N12 predicts that VMoNi14 (Imm2) has a density of electronic states g(E) within roughly 0.4 eV on either side of the Fermi level of 1.465 states/eV per atom.
HISS predicts that a neutral H interstitial in V2NbMoTe8 (Pmm2) (24-atom cell) has a total magnetization of the cell of 3.368 Bohr magnetons and a largest atomic spin magnetic moment of 2.063 Bohr magnetons.
r²SCAN predicts that Li3Zn5Ag6 (Amm2) has an average bond length from Zn to its 14 closest atoms of 2.885 angstrom.
PBEsol predicts that the (110) surface of Mg3IrAu2 (P4/mmm) (11.0 Å film) has a theoretical band gap of 0.00 eV.
HSE06 gives the Cr4Mo3(110) surface (#139) (6.3 Å thick film) a density of electronic states g(E) within roughly 0.2 eV on either side of the Fermi level of 0.608 states/eV per atom.
HSE06 gives the rhombohedral Ni3Se2(0001) surface (#155) (14.2 Å thick film) a work function Φ of 5.43 eV.
r²SCAN predicts that rocksalt TaC has an a of 4.468 angstrom, a density of 14.37 g cm⁻³, a mean nearest-neighbour (NN) spacing of 2.234 angstrom and a shortest interatomic contact of 2.234 angstrom. When it is measured, a = 4.445 Å (rock salt) and the density is 14.5 g/cm³ (cubic, 293 K).
HSE06 predicts that Ti6SnPb (Amm2) has a density of electronic states g(E) within roughly 0.4 eV on either side of the Fermi level of 0.740 states/eV per atom.
SevenNet-0 (machine-learned potential) gives InLa2 (#62) an atomic volume of 32.8 Å3/atom.
r²SCAN predicts that the TiCaF6(001) surface (#225) (4.1 Å thick film) has a theoretical band gap of 5.09 eV.
HSE06 gives a Cu-for-Co substitution in Al2CoLaMg (#123) (1 of 8 replaced) a density of electronic states g(E) within roughly 0.4 eV on either side of the Fermi level of 0.317 states/eV per atom.
optB88-vdW gives the (110) surface of Ca2YAg (P4mm) (12.9 Å film) (remark: doubtful: it includes the strain energy of another functional's geometry) a surface energy γ of 0.70 J/m^2.